Simulation summary

We ran HSE06-D3(BJ)//r2SCAN+rVV10 on the etch step (*O)3Zr(OH) + HCl(g) → (*O)3ZrCl + H2O(g) (HCl replacing OH; Zr in place of the reacting Si atom) on α-cristobalite SiO2(101) surface with 4.9 single silanols/nm² (periodic slab with a lateral area of 1.63 nm²) and found that its theoretical energy gap Eg of the thin slab with its surface states prior to the reaction is 7.52 eV, its vacuum-aligned HOMO level of the starting slab is -9.06 eV, its position of the slab's lowest empty level prior to reaction, with the vacuum level set to zero is -1.54 eV, its theoretical E_LUMO − E_HOMO of the reacted thin slab (surface states counted, any gas product removed) is 7.22 eV, its vacuum-aligned highest occupied level of the product slab, free of gaseous products is -9.04 eV and its vacuum-aligned lowest unoccupied level of the product slab, free of gaseous products is -1.82 eV.